DFT results

| formula | case | theory | remark | Fermi level, counted upwards from the conduction band minimum, at which the ion takes two electrons and parts into a neutral O vacancy and a distant ion (charge +1) [eV] |
|---|---|---|---|---|
| substitutional F at the O site in a-InGaZnO with In:Ga:Zn = 2:1:2 | O site coordinated by one Ga (1.94 Å), two Zn (1.98, 1.99 Å) and one In (2.22 Å) in the pristine host | HISS | a learned potential made the glass; not checked against measurements; one site in one model | 0.78 |
| Cl on O's site in amorphous Ga-Zn oxide (Ga:Zn = 1:5) | at an O site originally bonded to Ga at 1.82 Å, Ga at 1.84 Å, Zn at 1.98 Å | HSE06 (relaxed in HSE06) | a learned potential made the glass; not checked against measurements; one site in one model | -0.07 |
| substitutional F at the O site in a-InGaZnO with In:Ga:Zn = 5:1:6 | O site originally coordinated by Ga (1.90 Å), two Zn (1.97 and 2.12 Å) and In (2.11 Å) | HSE06 (relaxed in HSE06) | a learned potential made the glass; not checked against measurements; one site in one model | 0.76 |
| F on O's site in amorphous In-Ga oxide (In:Ga = 1:5) | mean over sites | DFT (r2SCAN) | a learned potential made the glass; not checked against measurements | 0.57 |
| F dopant at the O site of amorphous In-Ga-O with cation ratio In:Ga = 1:1 | at the oxygen site bound to gallium at 1.84 and 1.85 Å and to indium at 2.18 Å before defect formation | HSE06 (relaxed in HSE06) | a learned potential made the glass; not checked against measurements; one site in one model | 0.41 |
| one F atom replacing one O atom in a-Ga2O3 | in place of an O atom that was bonded to four Ga atoms at 1.86, 1.94, 2.05 and 2.08 Å | hybrid DFT (HSE06) | a learned potential made the glass; not checked against measurements; one site in one model; a lower form of another sort isn't counted | -0.45 |
| F on O's site in amorphous In-Ga oxide (In:Ga = 2:1) | at an O site originally bonded to Ga at 1.84 Å, In at 2.11 Å, In at 2.20 Å | HISS | a learned potential made the glass; not checked against measurements; one site in one model | 0.70 |
| F on O's site in amorphous In-Ga-Zn oxide (In:Ga:Zn = 4:2:3) | at an O site originally bonded to Zn at 2.08 Å, In at 2.11 Å, In at 2.18 Å, In at 2.21 Å | DD-PBE0 | a learned potential made the glass; not checked against measurements; one site in one model | 0.28 |